{"compound": "CoSi2(111) with an Si-Co-Si surface trilayer, originally bare, with an adsorbed O density of 12.8 atoms nm⁻²", "system": "1.10 nm² cell", "method": "r²SCAN+rVV10", "remark": "a rebuilt layer, which a real surface needn't reach", "⟨q_Bader⟩, added O, CN_Si = 2 [e]": -1.67, "d_O-Si (avg.), added O bound to 2 Si [Å]": 1.647}